PBEsol predicts that Hf3TiSi2Ge2 [Fmmm] (remark: doubtful: it includes the strain energy of another functional's geometry) has an enthalpy of mixing ΔH_mix from the Pmmm end members Ti₂SiGe and Hf₂SiGe of 17.62 meV per atom.